crystal	case	theory	remark	bond-averaged Cl-Ga ICOHP for added Cl atoms with Ga coordination number 1 [eV]	⟨ICOBI⟩(Cl–Ga), added Cl, CN_Ga = 1
OH-covered am-InGaZnO4 in a rearranged geometry, with 1.7 × 10¹⁴ OH/cm² replaced by Cl	1.16 nm² cell	r2SCAN+rVV10	from a provisional projection; one patch of a glass that a learned potential made	-7.01	0.87
GaN(0001) (0.75 ML OH and 0.25 ML H2O filling the Ga top sites) + 1.9 HCl adsorbed per nm²	1.05 nm² cell	r2SCAN+rVV10	a rebuilt layer, which a real surface needn't reach; from a provisional projection; the polar slab has an unscreened field; the starting surface has a lower form	-6.84	0.86
HCl-modified β-Ga2O3(010) (5.8 HCl nm⁻² adsorbed, hydroxylated starting surface with terminal/bridging OH = 5.8/5.8 nm⁻²)	1.37 nm² cell	r2SCAN+rVV10	a rebuilt layer, which a real surface needn't reach; from a provisional projection	-5.38	0.66